First-principles data

Calculations on Ba4 Ca1 Se5 [#166] (+3.38% shear strain between [0001] and [1-100]) with r²SCAN yield a strain energy of 3.991 meV/atom and a shear stress of 1.109 GPa.
With mBEEF, we obtain for Al2 Hg1 Se2 [#166] a calculated minimum direct energy gap of 2.344 eV.
With PET-OMAD-S (machine-learned potential), we obtain for Al3 Nb2 Ta1 Ti3 W3 [#35] a heat of formation of -0.22 eV per atom.
Calculations on O4 Os1 [#121] (at 8 GPa) with HSE06+D3 yield a calculated minimum direct energy gap of 4.329 eV.
With HSE, we obtain for Ag2 S3 Sc2 Se1 [#5] a calculated minimum direct energy gap of 3.089 eV.
With HSE, we obtain for Al2 Co1 [#123] a calculated energy gap of 0.00 eV.
Calculations on Ag2 Cl6 Pb1 Sr1 [#148] (-0.75% uniaxial strain along [1-100]) with r²SCAN yield a strain energy of 0.091 meV/atom and a tension-positive uniaxial stress of -0.132 GPa.
With r²SCAN, we obtain for C3 Hf4 Ta1 V1 [#156] a net spin moment of 0.16 μB/atom.
Calculations on F3 N1 Sr3 [#221] with LDA (remark: doubtful) yield a low-frequency dielectric constant of 15.0.
Calculations on Cu1 Pt2 Ti1 [#139] with vdW-DF3-opt2 yield an electronic DOS in a window of about ±0.2 eV centered on the Fermi energy of 0.439 states/eV per atom and a ⟨vF⟩ of 4.852 10⁵ m/s.
Calculations on B20 PtAl [#198] (+3.6% uniaxial strain along [111]) with r2SCAN-L yield a volume of 14.9 Å³ per atom.
With rMGGAC, we obtain for Ge1 P2 Zn1 [#115] (+1% biaxial strain in the (001) plane) a calculated minimum direct energy gap of 1.098 eV. Measurements on unstrained Ge1 P2 Zn1 (chalcopyrite, I-42d) find a smallest direct gap of 2.37 eV (300 K, A transition, pseudodirect material).
Calculations on Cu1 I1 O6 Sr1 [#149] (+1.5% uniaxial strain along [1-100]) with SevenNet-0+D3(BJ) (machine-learned potential) yield a strain energy of 0.790 meV/atom and a tension-positive uniaxial stress of 1.250 GPa.
With LDA, we obtain for Li1 Zr5 [#123] (remark: doubtful: it includes the strain energy of another functional's geometry) a heat of formation of 0.12 eV per atom.
Calculations on Ga2 N4 Si1 Zn1 [#121] (on the lattice of ZnIn2SiN4) with evGW0@PBEsol yield a calculated energy gap of 2.67 eV.
With LDA, we obtain for Cu1 Ta2 W2 [#139] a calculated energy gap of 0.00 eV.
Calculations on Br2 O4 Sr1 [#68] with HSE06+D3 yield a volume of 17.9 Å³ per atom.
With GGA-PBEsol, we obtain for Cd1 F6 Tl2 Zn1 [#123] (-1.2% biaxial strain in the (001) plane) a volume of 15.3 Å³ per atom.
Calculations on Br6 Ca2 Sr1 [#189] with LAK yield an electron band mass of 0.58 m0.
Calculations on O3 Pb1 Si1 [#221] (-4.5% biaxial strain in the (001) plane) with LDA yield a calculated energy gap of 1.75 eV.
Calculations on Br5 Cl1 In2 Tl2 [#1] with r²SCAN yield a G_Hill of 3.66 GPa, a Young's modulus (Voigt–Reuss–Hill average) of 10.14 GPa, a maximum phonon frequency at Γ (simulation cell) of 206.5 1/cm, a VRH Poisson's ratio of 0.386, a longitudinal wave velocity of the polycrystalline aggregate of 1.986 km/s and a S-wave velocity of the polycrystalline material of 0.857 km/s.
With revTPSS, we obtain for Al2 Rh1 Ru2 Ta1 [#99] a heat of formation of -0.69 eV per atom.
Calculations on In2GaAl2Sb5 [Imm2] with r²SCAN yield an electron band mass of 0.05 m0.
Calculations on B1 Cl1 Mg2 N2 [#15] with AFQMC yield an atomisation energy per atom of 4.768 eV per atom.
With r²SCAN, we obtain for Ca1 Ga2 O4 [#11] (on the lattice of CaAl2O4) a lowest optical phonon frequency at Γ (imaginary shown as negative) of 150.4 1/cm, an ε∞ (isotropic average) of 3.553 and a polarization-averaged long-wavelength refractive index of 1.885. When unstrained Ca1 Ga2 O4 (phase not stated) is measured, the refractive index is 1.778 (at 589 nm, greatest principal value).
With HSE, we obtain for Ca3AlN3 [P4/mmm] a lowest optical phonon frequency at Γ (imaginary shown as negative) of 114.8 1/cm.
Calculations on C2 Sb1 Te1 Zr4 [#187] with PET-OMat-S (machine-learned potential) yield a heat of formation of -0.89 eV per atom.
Calculations on Cs2 F6 Ti1 [#164] (on the lattice of Cs2HfF6) with r²SCAN yield a ⟨d⟩ from the Ti site to its 6 NNs of 1.882 Å.
Calculations on Hf1 N3 Nb1 V1 [#8] with PBEsol+DMFT yield a largest persistent d-electron local moment in the paramagnet of 0.347 μB, a max. instantaneous d moment of 1.712 μB and a quasiparticle mass renormalization of 1.281.
With r²SCAN, we obtain for BaZnCO3F2 [P63/m] a calculated minimum direct energy gap of 5.795 eV.
Calculations on Ag1 As1 Cl6 Cs1 [#5] (-0.5% uniaxial strain along [001]) with PET-OMAD-S (machine-learned potential) yield a lowest optical phonon frequency at Γ (imaginary shown as negative) of 28.46 1/cm.
With HSE12s, we obtain for InAlPSb [Pmm2] a volume of 27.0 Å³ per atom.